With DD-PBE0 on HSE06 geometries, we obtain for Pd_{Si} in diamond cubic Si (charge -1, spin 1/2, about C1 symmetry, nucleus: Pd with 4 Si at 2.31 to 2.36 Å, part of the defect and with the most spin) (remark: transition-metal guests' couplings missed their lab check; not the lowest state that a search found; the ground state is unsure; the orbital term is left out, and may be large) a Pd-105 anisotropic hf coupling b (A_parallel = a_iso + 2b) of -19.6 MHz.